Experiment gives BaCl2 (Pnma) a formation enthalpy of -858.1 kJ/mol, or -2.965 eV/atom (298 K). When BaCl2 (P-3m1) is calculated with PBE+D3(BJ), the ΔH_f is -2.6 eV/atom. When VNbO2Se2 (Cmmm) is calculated with r2SCAN (remark: doubtful: it includes the strain energy of another functional's geometry), the ΔH_f is -1.7 eV/atom. We ran PBE on Co6CuSn4 (R-3m) and found that its ΔH_f is 0.1 eV/atom. We ran r2SCAN on Sn5Ge7 (Cm) (remark: doubtful: it includes the strain energy of another functional's geometry) and found that its ΔH_f is 0.1 eV/atom. We ran PBEsol on InScN2 (P3m1) (P3m1-ordered, unlike-pair fraction 12%) (remark: doubtful: it includes the strain energy of another functional's geometry) and found that its ΔH_f is -0.9 eV/atom. When PrNi2C2 (Fddd) is calculated with PBE, the ΔH_f is 0.1 eV/atom. When Cd2Sn2STe3 (Pmmm) is calculated with PBE (remark: doubtful: it includes the strain energy of another functional's geometry), the ΔH_f is -0.3 eV/atom. We ran LDA on SnWSe4 (P2/m) (remark: doubtful: it includes the strain energy of another functional's geometry) and found that its ΔH_f is -0.3 eV/atom. When Fe2PtNi (Pmmm) is calculated with PBEsol, the ΔH_f is -0.1 eV/atom. When WMoTe4 (P-6m2) is calculated with PET-MAD-S 1.6+D3(BJ) (machine-learned potential), the ΔH_f is -0.2 eV/atom. We ran PBEsol on HfTiN2 (P4/mmm) and found that its ΔH_f is -1.9 eV/atom. We ran LDA on NbMoO4 (Cmmm) (remark: doubtful: it includes the strain energy of another functional's geometry) and found that its ΔH_f is -2.7 eV/atom. When GeSi3C3Sn (P3m1) is calculated with PBE, the ΔH_f is 0.3 eV/atom. We ran PBEsol on GaAlO3 (R-3) and found that its ΔH_f is -2.5 eV/atom. We ran r2SCAN on Pd4GeSi3 (Pm) and found that its ΔH_f is -0.5 eV/atom. When SrFe2F8 (I422) is calculated with PBE+U, the ΔH_f is -2.9 eV/atom.